First-principles data

DFT-r2SCAN run on calcium hafnium nitride (Ca4HfN4) (Cmcm) finished: formation energy per atom = -1.2 eV/atom
DFT-r2SCAN run on Ta4GeC3 (R-3m) finished: formation energy per atom = -0.6 eV/atom
DFT-r2SCAN run on Li2BeO2 (Ibam) finished: formation energy per atom = -2.4 eV/atom
r2SCAN+rVV10 run on KInSe2 (I4/mcm) finished: formation energy per atom = -1.1 eV/atom
DFT-r2SCAN run on scandium zirconium thallium carbide (Sc2Zr2Tl2C3) (R-3m) finished: formation energy per atom = -0.7 eV/atom
DFT-PBEsol run on barium platinum gallium oxide (Ba5Pt2Ga2O5) (I4/mmm) finished: formation energy per atom = -2.0 eV/atom
DFT-r2SCAN run on CsRe12Si10Sb2 (P4/mmm) finished: formation energy per atom = -0.1 eV/atom
DFT-r2SCAN run on lithium scandium zirconium oxide (LiScZr15O31) (P1) finished: formation energy per atom = -3.6 eV/atom
DFT-r2SCAN run on Cu2HgSiS4 (Pmn2_1) finished: formation energy per atom = -0.5 eV/atom
r2SCAN+rVV10 run on RbTmHfSe4 (P-1) finished: formation energy per atom = -1.8 eV/atom
DFT-r2SCAN run on B2 LaCd finished: formation energy per atom = -0.4 eV/atom
DFT-r2SCAN run on intermetallic La6Nd4Ir23 (R-3m) finished: formation energy per atom = -0.6 eV/atom
r2SCAN+rVV10 run on bismuth telluride (BiTe2) (P-3m1) finished: formation energy per atom = -0.1 eV/atom
DFT-r2SCAN run on intermetallic V3W2Bi2 (I4/mmm) finished: formation energy per atom = 0.0 eV/atom
DFT-r2SCAN run on Na5NdO4 (Immm) finished: formation energy per atom = -1.9 eV/atom
DFT-r2SCAN run on Ba3Ca2Si2N6 (C2/c) finished: formation energy per atom = -1.2 eV/atom